DFT results

Task: estimate the r2SCAN ΔSCF result for an O atom (neighbours Zn at 1.91 Å (which has 4 O), In at 2.06 Å (5 O), In at 2.10 Å (5 O); 2.82 Å from the defect) at interstitial H (charge -1; as H on metal; nearest metals Zn at 1.6 Å, In at 2.0 Å, Ga at 2.9 Å, Ga at 3.1 Å and In at 3.3 Å) in underdense amorphous InGaZnO4 of density 5.24 g/cm³ (remark: not checked against measurements; a learned potential made the glass; usually not the lowest form at this charge; without the cell's charged background, about 0.2 eV higher per unit of positive charge).
Answer: O 1s core-level binding energy shift relative to the O average in the defect-free film -1.46 eV